Computed values

first transition state in the aqueous cleavage of the Ge-Ge bond of Ge(GeH3)(OH)2-GeH3 (a cluster model of germanium) by F⁻, 4 further explicit waters, etchant at 1 mol/L, associative path; at this point: Ge-F forms / ωB97M-V/SMD//B3LYP-D4 / Wiberg bond index (WBI) for the Ge-Ge bond to the departing group 0.93 / charge of the central Ge in Knizia's intrinsic atomic orbital scheme 0.92 e / intrinsic atomic orbital (IAO) charge of the departing germanium 0.24 e / Ge-F Wiberg bond order (forming bond) 0.10